Calculated properties

With PBEsol, we obtain for In5AlP4As2 (P3m1) (remark: doubtful: the gap is so narrow that the bands may be inverted) a hole effective mass (harmonic mean over directions) of 0.086 m_e.
With HSE06, we obtain for Co4PtCu (P-6) a computed band gap of 0.00 eV.
Calculations on MnCoZrSi2 (I-4m2) with HSE06 yield a DOS near E_F (about ±0.2 eV) of 0.203 states/eV per atom, a spin polarization around the Fermi energy of 41.00 % and a largest atomic spin magnetic moment of 3.392 μ_B.
Calculations on LaRuSi2 (Cmcm) with SCAN (remark: doubtful: it includes the strain energy of another functional's geometry) yield an enthalpy of formation of -0.76 eV/atom.
Calculations on Al8P5As3 (Amm2) (Amm2 order with 54% unlike pairs) with HISS (remark: doubtful: it includes the strain energy of another functional's geometry) yield a relative energy vs. the Amm2 ordering with 38% heteroatomic pairs of 0.338 meV per atom.
Calculations on In3Ga4NAs6 (R3m) with PET-OMat-S (machine-learned potential) yield an enthalpy of formation of -0.10 eV/atom.
Calculations on BGa2Sb3As6 (P3m1) with r2SCAN-L yield a DOS near E_F (about ±0.4 eV) of 0.294 states/eV per atom.
With EAM (force field), we obtain for Fe4Pd3 (I4/mmm) a lowest q = 0 optical phonon frequency ν_opt (minus sign if imaginary) of 77.52 cm⁻¹.
Calculations on C5H5BO4 (P21/c) (+1.2% biaxial strain in the (001) plane) with HSE06+D3(BJ) yield a computed minimum direct band gap of 3.733 eV and a hole effective mass (harmonic mean over directions) of 2.677 m_e.
With r2SCAN, we obtain for TiCoSi (Pnma) (-2.4% biaxial strain in the (001) plane) a DOS near E_F (about ±0.4 eV) of 0.715 states/eV per atom, an energy relative to the unstrained structure of 16.20 meV per atom and a mean biaxial stress (tension positive) of -8.405 GPa.
Calculations on C5H3At2N (Fmm2) with r2SCAN+D3(BJ) yield an electron effective mass m* of 0.83 m_e.
Calculations on PdNiPtSi2 (Pmc21) (+1.2% biaxial strain in the (100) plane) with SevenNet-0 (machine-learned potential) (remark: doubtful: it relaxed to a cell whose proportions differ from the given one's by over 8%) yield an energy relative to the unstrained structure of 2.580 meV per atom and a mean biaxial stress (tension positive) of 2.662 GPa.
With HSE06, we obtain for NbSn2Se2Te4 (P3m1) (remark: doubtful: it includes the strain energy of another functional's geometry) an enthalpy of formation of -0.17 eV/atom.
With HSE06, we obtain for Au5Cu3 (I4mm) (at 8 GPa) a DOS near E_F (about ±0.2 eV) of 0.219 states/eV per atom.
With r2SCAN-L, we obtain for BaAlO3 (Pm-3m) (on the lattice of BaInO3) a DOS near E_F (about ±0.2 eV) of 1.162 states/eV per atom.
With optB86b-vdW, we obtain for PuRu2Si2 (Fmmm) (+2.4% biaxial strain in the (001) plane) (remark: not the ground state) a DOS near E_F (about ±0.4 eV) of 1.653 states/eV per atom and a largest atomic spin magnetic moment of 4.891 μ_B.
Calculations on MnFe2Pt2Pd (P4/mmm) with AM05 yield a magnetic moment per atom of 1.75 μ_B/atom.
Calculations on WAlO4 (C2/m) with r2SCAN yield a computed band gap of 1.41 eV.
Calculations on Ca5P8 (C2/m) (+1% biaxial strain in the (001) plane) with HSE06 yield an electron effective mass m* of 0.48 m_e.
With PET-OMAD-S (machine-learned potential), we obtain for Cu2HfP2 (P-3m1) (-1.5% biaxial strain in the (0001) plane) (remark: without LO-TO splitting) a highest optical phonon frequency at Γ of 370 cm⁻¹.
Calculations on Ta7Pt6 (R-3m) (-1% uniaxial strain along [11-20]) with PBEsol yield a DOS near E_F (about ±0.4 eV) of 0.695 states/eV per atom, an energy relative to the unstrained structure of 2.263 meV per atom and a σ_uniaxial (tensile > 0) of -4.426 GPa.
With PBEsol+DMFT, we obtain for CsScMnBr6 (P312) a max. long-lived d moment (PM state) of 4.874 μ_B and a largest unscreened (instantaneous) d-shell local moment of 4.887 μ_B.
Calculations on Ta4Os2NiPdSn4 (I-4) (+1.5% biaxial strain in the (001) plane) with HSE06 yield an ε_⊥ (normal to the (001) plane) of -1.324 %.
Calculations on Co4AgFe (Pmm2) with OFR2 yield a computed band gap of 0.00 eV.